Calculated properties

Si, Tc_i center, charge 0, spin 1/2, about D2d symmetry, nucleus: Si with 4 Si at 2.33 to 2.39 Å and 1 Tc at 2.45 Å, 2.45 Å from the atom with the most spin, mean of 4 alike / HSE06 (remark: sensitive to the k-mesh; the isotropic part lacks core polarization) / A_iso(²⁹Si): -6.65 MHz / silicon-29 dipolar hyperfine coupling constant (A∥ − A_iso)/2: -9.14 MHz